Calculated properties

Compound  Space group  Method  Result
Fe₃Ni₆Al  P2₁/m  r2SCAN  N_3d(EF) of Fe in states/(eV·Fe atom) 0.58; N_3d(EF) of Ni in states/(eV·Ni atom) 0.50; N_3p(EF) of Al in states/(eV·Al atom) 0.21
Nb₄VMo₅  P4/mmm  r2SCAN  N_4d(EF) of Nb in states/(eV·Nb atom) 0.37; N_3d(EF) of V in states/(eV·V atom) 0.60; N_4d(EF) of Mo in states/(eV·Mo atom) 0.52